DFT results

## Pt₈Y₃Zn (R3m, No. 160)
DFT (r2SCAN) results
colour CIELAB (L*): 81
colour CIELAB (a*): -6
colour CIELAB (b*): 0.00
colour CIELAB (C*): 6